DFT-PBEsol predicts that PtPdSi4 (space group P4/mmm) has an electronic DOS in a window of about ±0.2 eV centered on the Fermi energy of 0.309 states/eV per atom.
OFR2 gives LaYRhPd (space group Amm2) (on the lattice of LaYRhNi) an electronic DOS in a window of about ±0.2 eV centered on the Fermi energy of 0.576 states/eV per atom and a mean Fermi speed of 4.715 10⁵ m/s.
r2SCAN+SOC gives Bi2SnIn2 (space group C2/m, monoclinic) (biaxially strained by +1% in the (100) plane) (remark: doubtful) an electronic DOS in a window of about ±0.2 eV centered on the Fermi energy of 0.449 states/eV per atom.
DFT (LDA) gives TaHf3CN3 (space group P4/mmm, tetragonal) an electronic DOS in a window of about ±0.2 eV centered on the Fermi energy of 0.294 states/eV per atom.
HSE06+D3(BJ) predicts that Nb3S3SeTe2 (space group Cm, monoclinic) has an electronic DOS in a window of about ±0.2 eV centered on the Fermi energy of 0.648 states/eV per atom.
DFT (LDA) predicts that Al2Ga2N3As (space group P3m1, trigonal) has an electronic DOS in a window of about ±0.2 eV centered on the Fermi energy of 0.139 states/eV per atom.
r2SCAN+SOC predicts that W4AuSnC2 (space group P-6m2) has an electronic DOS in a window of about ±0.2 eV centered on the Fermi energy of 0.664 states/eV per atom.
LDA+SOC gives MoTi4Nb (space group P3m1, trigonal) an electronic DOS in a window of about ±0.2 eV centered on the Fermi energy of 1.513 states/eV per atom.
DFT-PBEsol gives BiEr2Te (space group R-3m, rhombohedral) (remark: doubtful) an electronic DOS in a window of about ±0.2 eV centered on the Fermi energy of 3.803 states/eV per atom.
DFT-r2SCAN predicts that Zn2AuHf (space group F-43m, cubic) has an electronic DOS in a window of about ±0.2 eV centered on the Fermi energy of 0.308 states/eV per atom and a mean Fermi speed of 7.609 10⁵ m/s.
Measurements on unstrained Mn3Ge (D0_19, P63/mmc) find an ordered moment of 2.4 μB (for Mn, 77 K, composition Mn3.4Ge). r2SCAN+rVV10 predicts that hexagonal Mn3Ge ((0001) biaxial strain, ε∥ = +2.4%, ε⊥ = 0) has an electronic DOS in a window of about ±0.2 eV centered on the Fermi energy of 0.757 states/eV per atom, a degree of spin polarisation around EF of -42.80 % and a largest local spin magnetic moment μ_spin of 3.660 Bohr magnetons.
WC gives Cu2AgMg (space group P4/mmm, tetragonal) an electronic DOS in a window of about ±0.2 eV centered on the Fermi energy of 0.305 states/eV per atom and a mean Fermi speed of 10.56 10⁵ m/s.
DFT-HSE06 gives Hf3TiC2N2 (space group P-6m2) an electronic DOS in a window of about ±0.2 eV centered on the Fermi energy of 0.227 states/eV per atom.
rVV10 predicts that Y3Si2 (space group R-3m, rhombohedral) has an electronic DOS in a window of about ±0.2 eV centered on the Fermi energy of 1.225 states/eV per atom.
rMS-RPBEl predicts that InGa2NAs2 (space group Imm2) has an electronic DOS in a window of about ±0.2 eV centered on the Fermi energy of 0.067 states/eV per atom.
AM05 gives In3RuBa (space group Pm-3m, cubic) an electronic DOS in a window of about ±0.2 eV centered on the Fermi energy of 0.609 states/eV per atom.
DFT-r2SCAN predicts that CuCoZnGa (space group F-43m) has an electronic DOS in a window of about ±0.2 eV centered on the Fermi energy of 0.242 states/eV per atom, a mean Fermi speed of 8.579 10⁵ m/s, a degree of spin polarisation around EF of -1.94 % and a largest local spin magnetic moment μ_spin of 1.466 Bohr magnetons.
DFT-PBEsol gives Al7AuLa2 (space group P-4m2, tetragonal) (using the Sr2AuAl7 cell parameters) (remark: doubtful) an electronic DOS in a window of about ±0.2 eV centered on the Fermi energy of 0.331 states/eV per atom.
DFT (LDA) predicts that GaMo2C MAX phase (uniaxial strain ∥ [1-100]: +1%) has an electronic DOS in a window of about ±0.2 eV centered on the Fermi energy of 0.582 states/eV per atom.
LAK gives CuZnHf2 (space group P4/mmm, tetragonal) an electronic DOS in a window of about ±0.2 eV centered on the Fermi energy of 1.017 states/eV per atom and a mean Fermi speed of 2.375 10⁵ m/s.
TASK gives TiMoCu (space group P4/nmm) an electronic DOS in a window of about ±0.2 eV centered on the Fermi energy of 0.458 states/eV per atom.
DFT-HSE06 gives Cd2Pt (space group Fm-3m, cubic) an electronic DOS in a window of about ±0.2 eV centered on the Fermi energy of 0.262 states/eV per atom and a mean Fermi speed of 12.69 10⁵ m/s.
LDA (VWN) predicts that GaNbTiC (space group P-3m1, trigonal) has an electronic DOS in a window of about ±0.2 eV centered on the Fermi energy of 0.336 states/eV per atom.
LDA (VWN) gives CoCr2 (space group Fd-3m, cubic) an electronic DOS in a window of about ±0.2 eV centered on the Fermi energy of 1.091 states/eV per atom.